First-principles data

Within HSE06@PBE, an atomically thin sheet of GeS (germanium monosulfide) (on the lattice of GeSe) is found to have a calculated direct gap E$_{g}$,dir of 2.378 eV. Within DFT (PBEsol), ordered Hf$_{0.5}$Zr$_{0.25}$Ti$_{0.25}$O$_{2}$ (P2) is found to have a calculated direct gap E$_{g}$,dir of 2.995 eV.